First-principles data

* monoclinic Mg₃Au₂Zn₄ (#12): HSE06 hybrid DFT electronic DOS in a window of about ±0.2 eV centered on the Fermi energy 0.281 states/eV per atom
* BaIn (Cmcm), (010) surface, 18.7 Å film: r2SCAN meta-GGA (remark: doubtful) electronic DOS in a window of about ±0.2 eV centered on the Fermi energy 0.337 states/eV per atom
* orthorhombic Fe₂Co₅Si (#55), (100) face, 12.0 Å slab: DFT (PBEsol) electronic DOS in a window of about ±0.2 eV centered on the Fermi energy 0.787 states/eV per atom, spin polarization near the Fermi level -27.82 %, max. atomic spin moment ms 2.944 μB
* monoclinic FrAgF₅ (#12), (100) face, 13.3 Å slab: OFR2 electronic DOS in a window of about ±0.2 eV centered on the Fermi energy 0.075 states/eV per atom
* rhombohedral BaPdAgZn (#160), (112̄0) face, 6.7 Å slab: HSE06 hybrid DFT electronic DOS in a window of about ±0.2 eV centered on the Fermi energy 0.315 states/eV per atom
* LaSnO, (100) film, about 10 Å thick (on the ordered crystal's own axes), with Lu for the outermost La: r2SCAN meta-GGA electronic DOS in a window of about ±0.2 eV centered on the Fermi energy 0.217 states/eV per atom
* tetragonal CaMnSb₂ (#129): HISS (remark: not the ground state) electronic DOS in a window of about ±0.2 eV centered on the Fermi energy 0.274 states/eV per atom, spin polarization near the Fermi level 11.61 %, max. atomic spin moment ms 4.404 μB